Calculated properties

r2SCAN+rVV10 run on HNMe2 adsorbed on hydroxylated monoclinic HfO2(001), with 7.6 bridging OH per nm², 0.95 intact molecules per nm² finished: shortest bond length between an N atom of the adsorbate and an Hf atom of the surface = 2.46 Å, largest change in carbon-nitrogen bond length on adsorption = 0.023 Å